DFT results

amorphous InGaZnO4, O atom (neighbours Zn at 1.84 Å (which has 4 O), Ga at 1.91 Å (5 O), In at 2.15 Å (6 O)), defect-free, quenched sample 1, 1 eV broadening, energy scale calibrated to ZnO's measured peak; r²SCAN with half a core hole (remark: such values missed their lab check; a learned potential made the glass); O K-edge XANES onset energy at σ = 0.25 Mb: 531.69 eV; center of mass of the O K-edge XAS spectrum between 528 and 548 eV: 538.89 eV; O K-edge NEXAFS peak position (1st of 3): 534.0 eV; E_peak (O K-edge XAS, 2nd of 3 peaks): 535.6 eV; O K-edge XAS peak energy E_peak (3rd of 3): 540.1 eV